We ran ωB97M-V//r2SCAN+rVV10 on the reaction Sc* + 3 F* + 2 pyridine(g) → Sc vacancy + ScF3(py)2(g) (py = pyridine) at a top Sc atom (originally bonded to 5 F) on ScF3(100) at its fivefold site (1.62 nm² cell) (remark: not checked against measurements; the vacancy's form may be peculiar to r2SCAN+rVV10) and found that its total reaction energy per atom removed is 2.77 eV.
We ran r2SCAN+rVV10//rev-vdW-DF2 on splitting of CH2C(O)CHC(CH2)O* into co-products CH2C(CH)O* and CH2CO* on the (111) face of nickel (remark: not checked against measurements) and found that its reaction energy for separately adsorbed reactants and products is 1.05 eV.
We ran PBE0-D3(BJ)//ωB97X-D3(BJ) on gaseous IBr (name: iodine monobromide) (remark: not checked against measurements; probably a little low, as the bonds to iodine come out too short) and found that its electron affinity (vertical) is 1.54 eV and its anion VDE is 3.46 eV.
When a W substitutional on Al (WAl) in α-AlF3 is calculated with DFT-r2SCAN (remark: the spin is unsure), the on-site magnetic moment of W in the +2 charge state, integrated over the PAW sphere is 0.87 μ_B, the on-site magnetic moment of W in the +1 charge state, integrated over the PAW sphere is 1.76 μ_B, the on-site magnetic moment of W in the 0 charge state, integrated over the PAW sphere is 2.67 μ_B, the on-site magnetic moment of W in the -1 charge state, integrated over the PAW sphere is 1.79 μ_B and the on-site magnetic moment of W in the -2 charge state, integrated over the PAW sphere is 2.52 μ_B.
We ran rev-vdW-DF2 on the reaction CH3C(CH2)CH3* → CH3C(CH)CH3* + H* on Ir(111) and found that its carbon-hydrogen distance in the activated complex (bond being broken) is 1.49 Å, its ν_imag of the transition state (magnitude, slab frozen) is 694 cm-1, its net atomic Bader charges summed over the adsorbate in the transition state is -0.13 e and its zero-point energy correction to the forward activation energy is -0.14 eV.
When a Mo atom (in C5MoO5; bonded to 5 C, and to 2 Ge of the surface) of reacted Mo(CO)6 (split into C5MoO5 (on Ge) and CO (on Ge)) on bare Ge(100) in the p(2×2) buckled-dimer reconstruction (surface concentration Γ = 0.78 nm⁻²) is calculated with HSE06 ΔSCF on r2SCAN+rVV10 geometries (remark: its lab check passed, but had no case like this; its calibration, in a metal, may not carry over; other products may be lower; less sure for a transition metal in a compound), the Mo 3d5/2 XPS peak position on a binding-energy scale zeroed at the adsorbate-free surface's vacuum level and calibrated with one measured line is 233.16 eV.
We ran rev-vdW-DF2 on the Sn-adatom defect on free-standing monolayer SnS in the puckered phase (remark: an unsure charge correction; such values missed their lab check) and found that its (−1/−2) thermodynamic transition level above the valence band edge is 1.61 eV, its (−1/−2) thermodynamic transition level below the conduction band edge is -0.11 eV and its absolute (-1/-2) transition level (vacuum level = 0) is -3.18 eV.
When the reaction O-H* + SiH3(NSi2H6) → O-SiH3* + disilazane on amorphous SiO2 with 4.1 OH per nm² (1.45 nm² cell) is calculated with rev-vdW-DF2//r2SCAN+rVV10 (remark: r2SCAN+rVV10 missed its lab check on barriers; one patch of a glass that a learned potential made; the slab has a lower form), the activation energy Ea referenced to the adsorbed state is 0.52 eV and the ΔETS (vs. separated reactants) is -0.15 eV.
We ran RPBE//rev-vdW-DF2 on Si-terminated Mo3Si(110) with an adlayer of C atoms (surface cell area 1.35 nm²) (remark: not checked against measurements; the surface itself rearranges) and found that its mean energy of formation per adsorbate from CH4(g) and H2(g) at 8.9 per nm² is 2.34 eV, its mean energy of formation per adsorbate from CH4(g) and H2(g) at 9.6 per nm² is 2.38 eV, its mean energy of formation per adsorbate from CH4(g) and H2(g) at 10.3 per nm² is 2.42 eV, its mean energy of formation per adsorbate from CH4(g) and H2(g) at 11.1 per nm² is 2.43 eV and its mean energy of formation per adsorbate from CH4(g) and H2(g) at 12.6 per nm² is 2.54 eV.
We ran r2SCAN-D4//ωB97X-D3(BJ) on the prereactive complex in the gas-phase abstraction reaction of TiF4 with SiCl3 forming TiF3 and SiCl3F (spin-1/2 state) (remark: not checked against measurements) and found that its relative enthalpy ΔH at 298 K (isolated reactants taken as zero) is -9.4 kJ/mol.
We ran r2SCAN+rVV10 on the reaction Cr* + Al(CH3)3(g) → [1 Al in Cr's place]* + Cr(CH3)3(g) at a top Cr atom (originally bonded to 5 O) on pristine Cr2O3(01-12) surface (1.32 nm² surface cell) (remark: not checked against measurements) and found that its conversion reaction energy is 0.41 eV.
When the reaction 5 TaCl5(g) + 25/4 N2H4(g) → Ta5N6(s) + 13/4 N2(g) + 25 HCl(g) is calculated with r2SCAN+rVV10//rev-vdW-DF2 (remark: this method missed its lab check, putting depositions too far uphill), the electronic energy change of the reaction, ΔE is 5.33 eV, the reaction free energy ΔG(T = 200 °C, pi = 1 bar for each gas) is -7.76 eV, the reaction free energy ΔG(T = 300 °C, pi = 1 bar for each gas) is -9.88 eV and the reaction free energy ΔG(T = 400 °C, pi = 1 bar for each gas) is -12.02 eV.
When SiHCl3 + AlI3 → SiCl3I + AlHI2 (gas-phase ligand exchange) is calculated with ωB97X-D3(BJ), the Si-I distance (new bond, first product) is 2.39 Å, the Mayer bond order between the newly bonded Si and I atoms in the first product is 1.24, the Si Hirshfeld charge (first product) is 0.29 e, the distance between the newly bonded Al and H atoms in the second product is 1.57 Å, the Al-H Mayer BO (bond formed, product 2) is 0.96 and the Al Hirshfeld charge (product 2) is 0.41 e.
We ran r2SCAN+rVV10 on the H-adatom-decorated vanadium-on-Mo defect in unsupported monolayer MoSe2 (2H phase) and found that its stable defect charge q (EF = midgap) is 0.00 e.
We ran DFT-r2SCAN on an O atom (bonded to 1 In and 2 Ga; 3.07 Å from the defect) at interstitial H (charge -1; as H on metal; nearest metals Zn at 1.7 Å, In at 2.2 Å, In at 2.2 Å, Ga at 2.9 Å and In at 3.3 Å) in amorphous InGaZnO4 with a low mass density of 4.75 g cm⁻³ (remark: not checked against measurements; a learned potential made the glass; usually not the lowest form at this charge; includes a lasting rearrangement of the glass; without the cell's charged background, about 0.2 eV higher per unit of positive charge; with the core hole its sign may differ) and found that its initial-state O 1s core-level shift (CLS) from the mean O binding energy in the defect-free film is 0.38 eV and its initial-state chemical shift of the O 1s XPS binding energy from the same atom's defect-free value is -0.06 eV.
We ran DFT-r2SCAN on oxygen trapped by the boron vacancy in TiB2 in No. 191 (O adjacent to 1 B) (remark: rough, from a coarse k-mesh) and found that its Ω_rel is 5.0 Å3.